First-principles data

formula & space group & theory & formation energy [eV/atom] \\
\hline
Na3O8Rh3Sn & R-3m & r2SCAN & -1.41 \\